Calculated properties

According to WC, zinc-blende Si0.5Ge0.5 (F-43m, cubic) (remark: doubtful: it includes the strain energy of another functional's geometry) has an energy difference ΔE with respect to the Cm phase of -8.64 meV/atom.

At the vdW-DF-cx level, MgZnO2 (R-3m) shows an energy difference ΔE with respect to the Cm phase of -68.94 meV/atom.

At the MACE-MPA-0 (machine-learned potential) level, SiC (P63/mmc) shows an energy difference ΔE with respect to the Cm phase of 228.1 meV/atom.